Simulation summary

Formula	Space group	Functional	Result
monoclinic Ca1 Cl6 Mn1	C2, No. 5	r²SCAN + spin-orbit coupling	magnetic anisotropy constant 0.0012 MJ/m³; magnetic anisotropy energy 0.0015 meV per magnetic atom
tetragonal Co1 Sc1 Zr2	P4mm, No. 99	r²SCAN + spin-orbit coupling	magnetic anisotropy constant -0.093 MJ/m³; magnetic anisotropy energy -0.047 meV per magnetic atom
rhombohedral Ce1 Mg2 Ni9	R$\bar{3}$m, No. 166	r²SCAN + spin-orbit coupling	magnetic anisotropy constant -0.46 MJ/m³; magnetic anisotropy energy -0.045 meV per magnetic atom
monoclinic Co2 Ni3 Rh2	C2/m, No. 12	r²SCAN + spin-orbit coupling	magnetic anisotropy constant 0.32 MJ/m³; magnetic anisotropy energy 0.033 meV per magnetic atom; magnetic anisotropy field 0.70 T; magnetic hardness parameter 0.55; bound on the energy product 258 kJ/m³
orthorhombic As1 Co1 Ta1	Pnma, No. 62	r²SCAN + spin-orbit coupling	magnetic anisotropy constant 0.94 MJ/m³; magnetic anisotropy energy 0.24 meV per magnetic atom; magnetic anisotropy field 11 T; magnetic hardness parameter 4.87; bound on the energy product 10 kJ/m³
tetragonal Mn1 V2 W1	P4/mmm, No. 123	r²SCAN + spin-orbit coupling	magnetic anisotropy constant -0.71 MJ/m³; magnetic anisotropy energy -0.083 meV per magnetic atom
Fr2LiCrCl6	P-3m1	r²SCAN + spin-orbit coupling	magnetic anisotropy constant 0.0032 MJ/m³; magnetic anisotropy energy 0.0054 meV per magnetic atom
tetragonal Ge1 Mn2 W1	I4/mmm, No. 139	r²SCAN + spin-orbit coupling	magnetic anisotropy constant 1.19 MJ/m³; magnetic anisotropy energy 0.21 meV per magnetic atom
orthorhombic Ni1 Pd1 Rh1 Ti1	Pmmm, No. 47	r²SCAN + spin-orbit coupling	magnetic anisotropy constant 0.16 MJ/m³; magnetic anisotropy energy 0.054 meV per magnetic atom
NiPt2Cu	P4/mmm	r²SCAN + spin-orbit coupling	magnetic anisotropy constant -1.84 MJ/m³; magnetic anisotropy energy -0.61 meV per magnetic atom
hexagonal B1 Co1 V1	P$\bar{6}$2m, No. 189	r²SCAN + spin-orbit coupling	magnetic anisotropy constant -0.80 MJ/m³; magnetic anisotropy energy -0.14 meV per magnetic atom
trigonal Al1 C1 Mn1 V1	P$\bar{3}$m1, No. 164	r²SCAN + spin-orbit coupling	magnetic anisotropy constant 0.014 MJ/m³; magnetic anisotropy energy 0.0039 meV per magnetic atom
Zr2Cr3Fe	C2/m	r²SCAN + spin-orbit coupling	magnetic anisotropy constant 0.40 MJ/m³; magnetic anisotropy energy 0.061 meV per magnetic atom
orthorhombic Ni2 Pd3 Zn1	Cmmm, No. 65	r²SCAN + spin-orbit coupling	magnetic anisotropy constant 0.53 MJ/m³; magnetic anisotropy energy 0.13 meV per magnetic atom; magnetic anisotropy field 4.1 T; magnetic hardness parameter 2.52; bound on the energy product 21 kJ/m³
WFePd4	P4/mmm	r²SCAN + spin-orbit coupling	magnetic anisotropy constant 0.67 MJ/m³; magnetic anisotropy energy 0.37 meV per magnetic atom
tetragonal Cr2 Pd9 Pt1	P4/mmm, No. 123	r²SCAN + spin-orbit coupling	magnetic anisotropy constant -0.30 MJ/m³; magnetic anisotropy energy -0.17 meV per magnetic atom
rhombohedral Co9 Hf2 Y1	R$\bar{3}$m, No. 166	r²SCAN + spin-orbit coupling	magnetic anisotropy constant 1.13 MJ/m³; magnetic anisotropy energy 0.13 meV per magnetic atom; magnetic anisotropy field 3.4 T; magnetic hardness parameter 1.44; bound on the energy product 136 kJ/m³
tetragonal Ir2 Mn1 W1	P4/mmm, No. 123	r²SCAN + spin-orbit coupling	magnetic anisotropy constant -1.57 MJ/m³; magnetic anisotropy energy -0.55 meV per magnetic atom
monoclinic Cs1 Fe1 O7 P2	P2$_{1}$/c, No. 14	r²SCAN + spin-orbit coupling	magnetic anisotropy constant 0.0067 MJ/m³; magnetic anisotropy energy 0.0066 meV per magnetic atom
tetragonal Mn3 Zn1	P4/mmm, No. 123	r²SCAN + spin-orbit coupling	magnetic anisotropy constant -0.048 MJ/m³; magnetic anisotropy energy -0.0058 meV per magnetic atom
orthorhombic Fe3 Rh4 Zn1	Pmmm, No. 47	r²SCAN + spin-orbit coupling	magnetic anisotropy constant 0.14 MJ/m³; magnetic anisotropy energy 0.032 meV per magnetic atom; magnetic anisotropy field 0.24 T; magnetic hardness parameter 0.28; bound on the energy product 239 kJ/m³
triclinic Ni8 Pt2 Ru1	P$\bar{1}$, No. 2	r²SCAN + spin-orbit coupling	magnetic anisotropy constant 1.06 MJ/m³; magnetic anisotropy energy 0.096 meV per magnetic atom; magnetic anisotropy field 3.4 T; magnetic hardness parameter 1.49; bound on the energy product 120 kJ/m³
tetragonal Ir1 Ni4 Pt4	I4/mmm, No. 139	r²SCAN + spin-orbit coupling	magnetic anisotropy constant 8.35 MJ/m³; magnetic anisotropy energy 1.3 meV per magnetic atom; magnetic anisotropy field 34 T; magnetic hardness parameter 5.27; bound on the energy product 75 kJ/m³
orthorhombic Fe5 Mn1 Zr6	Immm, No. 71	r²SCAN + spin-orbit coupling	magnetic anisotropy constant 0.014 MJ/m³; magnetic anisotropy energy 0.0030 meV per magnetic atom